According to r2SCAN+U+rVV10, the (021) surface of Cu2VO3(PO4) (Cm) (remark: may be polar) has a surface energy γ of 0.8 J/m^2.

At the r2SCAN meta-GGA level, the (110) surface of ScHf4TaGe4 (P4/m) shows a surface energy γ of 1.8 J/m^2.